RbScGeBr6 (P312)
functional: PET-OMat-S (machine-learned potential)
remark: without LO-TO splitting
top zone-centre optical mode: 241 cm^-1